First-principles data

compound; system; method; remark; result
vacancy on the Ga site near the interface of SiO2 on both polar surfaces of GaN; 5.9-Å depth in GaN relative to interface 1, (0001) (Ga-polar) GaN face adjoining SiO2, bonded to 4 N atoms; HSE06 hybrid DFT; "one site in one model; a broken-symmetry spin state; this method missed its lab check"; effective correlation energy U (charge 0) 0.57 eV
a Si vacancy near the interface of SiO2 on 4H-SiC(1-100); 2.8 Å into the 4H-SiC from interface 1, at a site bonded to 4 C; HISS; "one site in one model; the defect moves or rebonds away from this site; the same calculation in HSE06 missed its lab check"; "effective correlation energy U (charge +1) 1.07 eV; effective correlation energy U (charge 0) -0.53 eV; effective correlation energy U (charge -1) 0.89 eV"